Calculated properties

| compound | space group | case | method | V/N [Å3/atom] |
|---|---|---|---|---|
| Ti2TaNbN4 | P2/m | - | DFT (PBE) | 10.2 |
| Ta2WPtSi4 | Pm | ε_[010] = +0.75%, uniaxial | DFT (PBE) | 15.2 |